| Formula | Space group | Theory | Volume [Å³ per atom] |
|---|---|---|---|
| rhombohedral Zn5Pb | R32 | HSE | 19.2 |
| Rh3Pd2PtO6 | C2/m | r²SCAN | 12.0 |